First-principles data

Crystal	Symmetry	System	Theory	Remark	Result
β-Si<sub>3</sub>N<sub>4</sub>(10-10) with 4.5 NH<sub>2</sub>/nm² and 4.5 NH/nm²	-	band of the Si-N stretch of NH2 bonded to Hf and Si (mixed with the wag of NH2 bonded to Si; 2 modes per cell) at the reacting site after the step N-H* + Hf(NMe2)4 → N-Hf(NMe2)3* + HNMe2, 1.3 nm² cell	rev-vdW-DF2	such values missed their lab check in r2SCAN+rVV10; the product may have lower forms	harmonic band position averaged over modes with intensities as weights 738 cm-1
otherwise H-covered Si(110)	-	band of the Si-H stretch of SiH bonded to three Si (2 modes per cell) at the reacting site before the step Br* + H* → HBr(g) (at two bonded surface atoms (Ge-Br and Ge-H)), 1.3 nm² cell	r2SCAN+rVV10	-	harmonic band position averaged over modes with intensities as weights 2182 cm-1; anharmonic frequency (Morse estimate) 2104 cm-1; harmonic vibrational frequency upon H-to-D isotopic substitution 1569 cm-1
hexagonal La2O3	P-3m1	interstitial O next to interstitial O, charge -2, at a 6-fold site of O, C1 symmetry, local vibrational mode: the highest of 6, mainly a stretch of O-O	HSE06 at r2SCAN's lattice	its lab check passed, but had no case like this	harmonic vibrational frequency (70-site supercell, single k-point) 1013 cm-1
hydroxylated (101) face of α-cristobalite SiO<sub>2</sub> with 4.9 OH nm⁻² present as single silanols	-	band of the antisymmetric N-C stretch of CH3 bonded to N (mixed with the rock of CH3 bonded to N; one mode per cell) at the reacting site before the step O-Hf(C5H5)(NMe2)(OH)* + H2O → O-Hf(C5H5)(OH)2* + HNMe2 (earlier: HfCp(NMe2)3 binds at O-H and loses NMe2 as HNMe2, then H2O replaces the grafted group's NMe2 with OH, releasing HNMe2), 1.6 nm² cell	rev-vdW-DF2	such values missed their lab check in r2SCAN+rVV10	harmonic vibrational frequency 1118 cm-1
hydroxyl-covered (0001) face of alpha-Al<sub>2</sub>O<sub>3</sub> with 15.3 bridged OH groups/nm²	-	band of the Hf-O stretch of O bonded to C and Hf (mixed with the motion of the slab's own bonds; skeletal bend at Al bonded to six O; 2 modes per cell) at the reacting site after the step O-H* + Hf(OMe)4 → O-Hf(OMe)3* + MeOH, 1.4 nm² cell	r2SCAN+rVV10	such values missed their lab check in r2SCAN+rVV10; the product may have lower forms; less sure, as it couples to atoms that were held	harmonic band position averaged over modes with intensities as weights 434 cm-1; harmonic vibrational frequency upon H-to-D isotopic substitution 422 cm-1
clean Ru(0001)	-	band of the skeletal bend at N bonded to two C and two Ru (mixed with the rock of CH3 bonded to N; the higher in wavenumber of 2 such; one mode per cell) at the reacting site after the step Ta(NMe2)5 → Ta(NMe2)4* + NMe2*, 1.0 nm² cell	DFT (PBEsol)	such values missed their lab check in r2SCAN+rVV10; another conformer than in r2SCAN+rVV10; the product may have lower forms	harmonic vibrational frequency 513 cm-1
a-InGaZnO<sub>4</sub> surface at a coverage of 6.9 OH/nm²	-	band of the O-H stretch of OH bonded to Ga (one mode per cell) at the reacting site before the step O-H* + O-AlMe2* → (O)2AlMe* + CH4 (earlier: AlMe3 monomer binds at O-H and loses Me as CH4), 1.2 nm² cell	rev-vdW-DF2	such values missed their lab check in r2SCAN+rVV10; one small patch, and a learned potential made the glass	harmonic vibrational frequency 3671 cm-1
ZnTe	-	Al<sub>Zn</sub>-H<sub>i</sub> complex, charge 0, C3v symmetry, local vibrational mode: the 2nd highest of 3, a bend or wag of H across its bond to Al, 2-fold degenerate	HSE06 at r2SCAN's lattice	-	harmonic vibrational frequency (64-site supercell, single k-point) 728 cm-1
HfZrO<sub>4</sub>	Pc	N<sub>O</sub>-Y<sub>Zr</sub> complex, polar orthorhombic phase, Hf and Zr in alternate (001) planes, charge +3, at a 3-fold site of O, C1 symmetry, local vibrational mode: the highest of 2, mainly a stretch of O-N	RPBE at r2SCAN's lattice	its lab check passed, but had no case like this	harmonic frequency 1091 cm-1
wurtzite GaN	P63mc	Be on Ga's site next to interstitial F, charge 0, C1 symmetry, local vibrational mode: the 2nd highest of 5	r2SCAN meta-GGA	may lie within the host's longitudinal optical band	harmonic frequency 763 cm-1
wurtzite AlN	P63mc	B on Al's site next to Zr on Al's site, charge -1, Cs symmetry, local vibrational mode: the highest of 2, mainly a stretch of N-B	PBEsol at r2SCAN's lattice	-	harmonic frequency 1100 cm-1
hydroxylated monoclinic HfO<sub>2</sub>(-111) with terminal and bridging OH densities of 2.3 and 2.3 nm⁻² respectively	-	band of the Hf-O stretch of OH bonded to Hf (mixed with the torsion of OH bonded to Hf; one mode per cell) at the reacting site before the step OH* + MeSO3H → O3SMe* + H2O, 1.3 nm² cell	r2SCAN+rVV10	such values missed their lab check in r2SCAN+rVV10	harmonic vibrational frequency 536 cm-1